DFT results

compound, case, theory, remark, isotropic hyperfine coupling constant of ⁶⁷Zn [MHz], ⁶⁷Zn anisotropic hyperfine constant b (A∥ = a + 2b) [MHz]
zinc(II) oxide (ZnO), "Cr substituting for Zn, charge +2, spin 1, about C3v symmetry, nucleus: Zn with 4 O at 1.93 to 2.13 Å, 3.27 Å from the atom with the most spin, mean of 3 alike", r²SCAN on HSE06 geometries, the isotropic part lacks core polarization, 2.77, 0.28